Computed values

At the DFT-PBEsol level, ilmenite-type SnCdO₃ shows a formation enthalpy of -1.50 eV/atom.